DFT results

[hybrid DFT (HSE06)] MoWS2Te2 (space group P-6m2): calculated HOMO-LUMO gap = 0.122 eV
[DFT-PBEsol] LaTiO3 (space group C2/m), (001) surface, 11.7 Å film: surface energy σ = 1.49 J/m2